## SiHMe3 adsorbed on GaN(0001), with NH2 on three in four of the top Ga atoms and NH3 on the rest, molecular adsorbate, areal density 0.95 nm⁻²
ωB97M-V//r2SCAN+rVV10 results
remark: not checked against measurements; the slab has an unscreened polarization field
adsorption energy E_ads (negative = exothermic): -0.40 eV

## Zn-substituted perovskite SrZrO3 (1 Zn on Sr sites per 8 formula units), stress-free cell, Pm, pseudocubic setting a ≤ b ≤ c, monodomain state at 0 K, mechanically clamped
PBEsol results
remark: not checked against measurements; the cell is polar, so this may be a frozen ferroelectric's response
ΔD/(ε_0 ΔE) along a between E = ±1 MV/cm: 33.1
ΔP_a at E = 1 MV/cm (stiffer polarity): 2.83 μC/cm²
stored energy density at 1 MV/cm along a (stiffer field polarity): 1.42 J/cm³

## gas-phase dissociative ionization e⁻ + GaH2(hmds) → GaH(hmds) + H⁺ + 2 e⁻, hmds: bis(trimethylsilyl)amido
ωB97M-V//ωB97X-D3(BJ) results
remark: not checked against measurements
thermodynamic threshold (T = 0 K): 16.83 eV

## HfO2:Al,Y (antipolar Pbca, Al = 3.12% of cations, Y = 3.12% of cations, compensating V_O = 1.56% of O sites), zero pressure, one Hf30AlYO63 SQS
r2SCAN results
remark: not checked against measurements
min(a_pc, b_pc, c_pc): 5.012 Å
b_pc (a_pc ≤ b_pc ≤ c_pc): 5.073 Å
largest of the three pseudocubic cell lengths: 5.224 Å

## bare anatase TiO2(001) surface, etch step (*Cl)2(*O)TiCl2 → the surface without it + TiCl4(g) (TiCl4 leaving; once the site has reacted with 4 HCl), 1.28 nm² supercell
RPBE//r2SCAN+rVV10 results
remark: not checked against measurements; it's only for a move to another site; other bonds change too; the saddle may be that of another motion; the surface is metastable, as it has a lower form
overall barrier including desorption (largest rise from any state to a later one): 0.92 eV

## diamond-cubic Ge, complex of substitutional P and substitutional P, M_tot = 0 μ_B at q = +2, M_tot = 1 μ_B at q = +1
DD-r2SCAN + one-dimensional multiphonon theory with HSE06 coupling results
remark: the pair isn't bound at some charges; other routes probably dominate; such values missed their lab check badly, and real capture can be far faster
hole trapping cross-section at 300 K, direct multiphonon mechanism, trap charge +1 before capture: 4.3e-23 cm²

## SiF2 on ZrSi2(021) (axes c < a < b), Si termination
detailed balance with unit sticking on RPBE//rev-vdW-DF2 results
remark: the same calculation in rev-vdW-DF2 missed its lab check on binding energies
log₁₀ of the desorption rate coefficient in s⁻¹ at 200 °C: -0.5
log₁₀ of the desorption rate coefficient in s⁻¹ at 300 °C: 2.5
log₁₀ of the desorption rate coefficient in s⁻¹ at 400 °C: 4.5

## amorphous indium gallium zinc oxide with an atomic ratio of In:Ga:Zn = 4:1:1, O atom (neighbours In at 2.09 Å (which has 5 O), In at 2.10 Å (5 O), In at 2.13 Å (5 O), In at 2.26 Å (5 O); 2.72 Å from the defect) at an O vacancy (charge 0; the missing O was bonded to 3 In and 2 Zn; nearest metals In at 1.5 Å, In at 2.3 Å, In at 2.4 Å, Zn at 2.4 Å and Zn at 2.5 Å)
LAK with a full core hole on r2SCAN geometries results
remark: such values missed their lab check; a learned potential made the glass
O K-edge NEXAFS onset shift referenced to the same atom without the defect: -0.24 eV
O K-edge absorption centroid shift relative to the same atom without the defect: -0.01 eV